DFT results

With r²SCAN, we obtain for As1 Ga1 In1 N1 (11-20) (R3m, #160) (7.4 Å slab) a mean nearest-neighbour (NN) spacing of 2.117 Å, a film thickness t from the outermost nuclear positions of 7.165 Å and a shortest interatomic contact of 1.863 Å.